DFT results

formula & space group & case & functional & ionization potential [eV] \\
\hline
rhombohedral BeGeAs$_{2}$ & R3m, no. 160 & (11-20)-oriented surface, 9.7 Å thick & DFT (PBE) & 5.0 \\
thenardite (Na2SO4) & Fddd & (001) surface, 12.3 Å film & WC & 6.8 \\